Computed values

## reaction SiH₂(SiH₃)-SiH₃ + H2O (Si-Si cleavage, aqueous, Si cluster model), 2 further explicit waters, in pure water, direct path with no adduct
ωB97M-V/SMD//B3LYP-D4 results
remark: this method missed its lab check
electronic energy of the reactant complex relative to the isolated reactants: -18.6 kJ mol⁻¹
electronic energy of the transition state relative to the separated reactants (Si-O forms, Si-Si breaks and H transfer): 102.9 kJ/mol
ΔE_elec of the product complex vs. separated reactants: -81.6 kJ mol⁻¹

## Si–Ge bond scission in aqueous Si(GeH₃)₃-GeH₃, a molecular model of SiGe, by H2O with the aid of NH₃, 3 further explicit waters, etchant at 1 mol/L, associative path
ωB97M-V/SMD//B3LYP-D4 results
remark: this method missed its lab check
electronic energy of the reactant complex relative to the isolated reactants: -32.7 kJ mol⁻¹
electronic energy change from the isolated reactants to the first TS (silicon–oxygen bond formation and hydrogen transfer): 22.3 kJ mol⁻¹
electronic energy change from the separated reactants to the first intermediate (adduct): 12.3 kJ mol⁻¹
electronic energy of the second transition state (Si–Ge bond breaking) with respect to the isolated reactants: 30.0 kJ mol⁻¹
electronic energy of IM2 (bond cleaved, new group attached to the centre) with respect to the isolated reactants: 9.3 kJ mol⁻¹
relative electronic energy of TS3 (H transfer, separated reactants set to zero): 27.1 kJ mol⁻¹

## the aqueous cleavage of the Si-H bond of Si(SiH3)3-H (a cluster model of silicon) by HF2⁻, 6 further explicit waters, etchant at 1 mol/L, associative path
ωB97M-V/SMD//B3LYP-D4 results
remark: this method missed its lab check
electronic energy of the reactant complex relative to the isolated reactants: -19.7 kJ mol⁻¹
electronic energy of the first saddle point (Si–F bond formation) measured from the separated reactants: 32.7 kJ mol⁻¹
electronic energy change on forming the intermediate adduct from the isolated reactants: 24.4 kJ mol⁻¹
electronic energy of the second transition state relative to the separated reactants (Si-H breaks and 2 H transfers): 69.5 kJ/mol
ΔE_elec of the product complex vs. separated reactants: -56.7 kJ mol⁻¹

## H₃O⁺-assisted hydrolysis of GeH(OH)₂–SiH₃ (a cluster mimicking SiGe) at the Ge–Si bond in water, 3 further explicit waters, etchant at 1 mol/L, dissociative path
ωB97M-V/SMD//B3LYP-D4 results
remark: this method missed its lab check; probably too high, as the hydronium must stay beside the bond
electronic energy of the reactant complex relative to the isolated reactants: -45.7 kJ mol⁻¹
electronic energy of the first transition state relative to the separated reactants (Ge-Si breaks and H transfer): 152.0 kJ/mol
electronic energy of the intermediate relative to the separated reactants (with the bond broken and nothing in its place): 80.5 kJ/mol
ΔE_elec of the product complex vs. separated reactants: -54.8 kJ mol⁻¹